Calculated properties

| Crystal | Space group | System | Theory | Formation energy [eV per atom] | experiment |
|---|---|---|---|---|---|
| orthorhombic TbNb2N4 | Cmcm, No. 63 | - | r2SCAN | -1.47 | - |
| KCuSe | P63/mmc | - | r2SCAN+rVV10 | -0.80 | - |
| SrPtCd2 | Cmcm | - | r2SCAN+rVV10 | -0.59 | - |
| rhombohedral Ag2CdSn3Se8 | R-3m, No. 166 | - | r2SCAN+rVV10 | -0.40 | - |
| trigonal Ti24Al8C16O | P3m1, No. 156 | spin-unpolarized | r2SCAN | -0.94 | - |
| orthorhombic Mg32MnPt16Sn15 | Fmm2, No. 42 | - | PBEsol | -0.55 | - |
| Sc3As2Se | Immm | - | r2SCAN+rVV10 | -1.75 | - |
| triclinic Ag8CuHg4Ge3O16 | P1, No. 1 | - | r2SCAN | -0.64 | - |
| triclinic Y7Mn8SiTe8O48 | P1, No. 1 | - | r2SCAN+U | -2.20 | - |
| B20 OsSi | - | - | r2SCAN+rVV10 | -0.38 | formation enthalpy -65.2 kJ/mol (298 K) |
| Ba18Sr35CdO54 | P1 | - | r2SCAN | -2.85 | - |
| orthorhombic Ti15RuN8 | Imm2, No. 44 | - | r2SCAN | -1.38 | - |
| rhombohedral Y3Rh5Ga2 | R-3m, No. 166 | - | r2SCAN | -0.90 | - |
| triclinic KMg4(PO4)3 | P-1, No. 2 | - | r2SCAN | -2.81 | - |
| triclinic Sr7Pa4HfF44 | P1, No. 1 | - | r2SCAN | -3.68 | - |
| orthorhombic Ag2GeO3 | P2_12_12_1, No. 19 | - | r2SCAN | -0.98 | - |